Calculated properties

Y5Ge6 [Cmmm] by HISS -> density of states within about 0.4 eV of the Fermi level 0.337 states/eV per atom
C14 TiZn2 [P63/mmc], (10-10) surface, 13.0 Å film by r²SCAN -> calculated band gap 0.00 eV